Computed values

TiSn₄S₂Se₈ (space group P3m1), As_{S} defect (site 2 of 2), 1/6 substitution / PET-MAD-S 1.6+D3(BJ) (machine-learned potential) / energy of substitution 1.97 eV
HfRh₂Ga (space group P4/mmm), Au_{Rh} defect, 1/16 substitution / PBEsol / energy of substitution 1.82 eV
Zr6CoIn2 (space group P-62m), Ta substituting for Zr (13-fold site), 1 in 18 / r²SCAN+SOC / energy of substitution 0.95 eV
Hf₃Te₂ (space group I4/mmm), K_{Hf} defect (13-fold site), 1/15 substitution / LDA (remark: doubtful: it includes the strain energy of another functional's geometry) / energy of substitution 2.45 eV
TiRh₃ (space group Pm3̄m), Cr_{Ti} defect, 1/8 substitution / optB86b-vdW (remark: doubtful: it includes the strain energy of another functional's geometry) / energy of substitution 2.00 eV
YV₂Pd₉ (space group P4/mmm), Ag_{Pd} defect (site 2 of 4), 1/18 substitution / r2SCAN (remark: doubtful) / energy of substitution 0.54 eV
Sc₂IrNi₃ (space group R3̄m), Mn_{Sc} defect, 1/8 substitution / PBEsol / energy of substitution 1.76 eV
Sr₂In (space group P31m), Ag_{In} defect (6-fold site), 1/9 substitution / OFR2 (remark: doubtful: it includes the strain energy of another functional's geometry) / energy of substitution 0.68 eV
Zr₂TiIr₂In₃ (space group Amm2), Nb_{Zr} defect, 1/6 substitution / r²SCAN+D3(BJ) / energy of substitution 1.21 eV
Pd5InGe (space group P4/mmm), Cu substituting for Pd (12-fold site), 1 in 20 / HSE06 / energy of substitution 0.38 eV
In₆GaAs₇ (space group Cm), Te_{As} defect (site 3 of 7), 1/21 substitution / r²SCAN+SOC (remark: doubtful) / energy of substitution 0.38 eV
HfTaS₂Se₂ (space group Cm), Bi_{Se} defect (next to 3 Ta), 1/12 substitution / PET-OMAD-S (machine-learned potential) (remark: doubtful: it includes the strain energy of another functional's geometry) / energy of substitution 2.04 eV